We ran HSE06 ΔSCF on r²SCAN+rVV10 geometries on a C atom (bonded to H, 2 C and Hf; one of 5 alike) of intact adsorbed HfCp(NMe2)3 on bare InP(110) (coverage 0.68 per nm²) (remark: not checked against measurements) and found that its C 1s binding energy shift relative to C bonded to H, 2 C and Hf in gas-phase HfCp(NMe2)3 is 0.15 eV.

We ran ωB97M-V with measured sublimation enthalpies on the reaction Pt(CH2CHCH2)2(g) + H2O2(g) → Pt(s) + 2 CH2CCH2(g) + 2 H2O(g) (remark: this method missed its lab check) and found that its ΔH_rxn(298 K) is -2.37 eV.

When the reaction Hf-O-H* + ZrCl4 → Hf-O-ZrCl3* + HCl (next cycle's ligand exchange; following O-H* + HfCl4 → O-HfCl3* + HCl and then O-HfCl3* + H2O → O-HfCl2(OH)* + HCl and then O-HfCl2(OH)* + H2O → O-HfCl(OH)2* + HCl and then O-HfCl(OH)2* + H2O → O-Hf(OH)3* + HCl; the grafted Hf is bonded to one O and one OH of the surface) on silanol-terminated SiO2(101) in the α-cristobalite structure, α_OH = 4.9 OH/nm² (single silanols only) (1.63 nm² cell) is calculated with ωB97M-V//r²SCAN+rVV10 (remark: not checked against measurements), the E_ads of the unreacted molecule (negative = bound) is -2.11 eV.

When the gas-phase dissociative electron attachment e⁻ + Ta(NtBu)Br → Ta(NtBu)⁻ + Br is calculated with CCSD(T)//ωB97X-D3(BJ) (remark: not checked against measurements; a ground state's spin is unsure; spin-contaminated), the thermodynamic energy threshold E_thr at 0 K is 3.27 eV.

We ran HSE06 on r²SCAN+rVV10 geometries on polar orthorhombic (Pca21) HfO2 with La on 6.25% of the cation sites and H on 3.12% of the anion sites (stress-free, one quasi-random Hf30La2O62H2 cell) (remark: not checked against measurements) and found that its theoretical band gap (counting any defect levels) is 5.78 eV.

We ran rev-vdW-DF2//r²SCAN+rVV10 on the reaction OH(surface) + HBr(g) → Br(surface) + H2O(g) on β-Si3N4(0001) with 6.0 OH and 6.0 NH per nm², after replacing 0.7 OH per nm² by Br (1.50 nm² cell) (remark: not checked against measurements; the starting surface has a lower form) and found that its mean differential reaction energy over the range from zero to this coverage is 0.36 eV.

We ran r²SCAN on a Ga atom (bonded to 4 O at 1.83 to 1.94 Å) in amorphous 2:1:3 indium-gallium-zinc oxide (defect-free, quenched sample 5) (remark: such values missed their lab check; a learned potential made the glass) and found that its ⁷¹Ga quadrupole coupling C_Q (eQV_zz/h) is 17.3 MHz and its electric-field-gradient (EFG) asymmetry η is 0.49.

When a surface Ga atom (bonded to 3 O, and to N of the adsorbate; 1.4 Å below the adsorbate-free surface's top heavy atom) beside the adsorbed product of the step O-H* + O-Hf(NEtMe)3* → (O)2Hf(NEtMe)2* + HNEtMe (earlier: Hf(NEtMe)4 binds at O-H and loses NEtMe as HNEtMe) on amorphous InGaZnO4 with a surface OH density of 6.9 nm⁻² (coverage 0.86 per nm²) is calculated with HSE06 ΔSCF on r²SCAN+rVV10 geometries (remark: its lab check passed, but had no case like this; one small patch, and a learned potential made the glass; the surface is metastable, as it has a lower form; the product may have lower forms), the Ga 2p3/2 binding energy shift relative to the substrate peak is 1.02 eV.